First-principles data

Na2O2 (P-62m), element: Na, temperature: 600, vacancies: 2 by PET-MAD, by classical dynamics (remark: an upper limit) -> log10 of Na's tracer diffusion coefficient (or its upper limit) at 600 K with 2% of its sites empty, in dynamics under a universal potential -7.05 cm²/s, log10 of Na's ionic conductivity (or its upper limit) at 600 K with 2% of its sites empty, in dynamics under a universal potential -1.82 S/cm